When the (100) surface of BeCu2Br4 (I-42m) (8.4 Å film) is calculated with r2SCAN meta-GGA, the surface energy σ is 0.15 J/m2.
When the (010) Co$_{7}$Ga$_{3}$ surface (No. 12) (6.0 Å slab) is calculated with HSE06 hybrid DFT (remark: doubtful: it includes the strain energy of another functional's geometry), the surface energy σ is 1.47 J/m2.
We ran GGA-PBEsol on the (11-20) surface of FrLuSe2 (R-3m) (6.2 Å film) and found that its surface energy σ is 0.55 J/m2.
We ran rVV10 on the (100) LaYO$_{2}$Te surface (No. 107) (8.0 Å slab) (remark: doubtful: it includes the strain energy of another functional's geometry) and found that its surface energy σ is 1.06 J/m2.